Simulation summary

Al2S2IBr (space group Cm) was studied in r²SCAN+rVV10, where its energy of formation equals -1.12 eV per atom.
Within r²SCAN+U, tetragonal Na2Mn2O3 (sodium manganese oxide) (space group P4_32_12, #96) is found to have an energy of formation of -1.79 eV per atom.
Within r2SCAN, tetragonal Co-Pd-Al compound CoPdAl2 (space group P4/mmm, #123) is found to have an energy of formation of -0.72 eV per atom.
Within r2SCAN, monoclinic V-Mo-Cr compound V2MoCr8 (space group C2/m, #12) is found to have an energy of formation of 0.06 eV per atom.
Within r2SCAN, hexagonal MoP (molybdenum phosphide) (space group P-6m2, #187) is found to have an energy of formation of -0.71 eV per atom.
Sc4In5 (space group I4/mmm) was studied in r2SCAN, where its energy of formation equals -0.41 eV per atom.
tetragonal Al1 B1 Cu2 S4 (space group I-4, #82) was studied in r2SCAN, where its energy of formation equals -0.70 eV per atom.
Within r2SCAN, tetragonal Mn5As4 (manganese arsenide) (space group I4/m, #87) is found to have an energy of formation of -0.38 eV per atom.
rhombohedral AlRhO2 (aluminum rhodium oxide) (space group R-3m, #166) was studied in r2SCAN, where its energy of formation equals -2.17 eV per atom.
Within r2SCAN, Hf3PdAl3Ge2 (space group P-62m) is found to have an energy of formation of -0.61 eV per atom.
Within r²SCAN+rVV10, orthorhombic CsFeNpS3 (cesium iron neptunium sulfide) (space group Cmcm, #63) is found to have an energy of formation of -1.50 eV per atom.
orthorhombic La-Mn-Co compound La2MnCo3 (space group Cmcm, #63) was studied in r2SCAN, where its energy of formation equals 0.08 eV per atom.
MgV2Ir3Sb3 (space group Cc) was studied in r2SCAN, where its energy of formation equals -0.54 eV per atom.
Within r2SCAN, orthorhombic V-Mn-Co-Pt compound VMnCoPt (space group Pmmm, #47) is found to have an energy of formation of -0.41 eV per atom.
Within r2SCAN, monoclinic Ba-Zn compound BaZn2 (space group C2/c, #15) is found to have an energy of formation of -0.20 eV per atom.
monoclinic Ir1 La6 P2 S3 (space group C2/m, #12) was studied in r²SCAN+rVV10, where its energy of formation equals -1.97 eV per atom.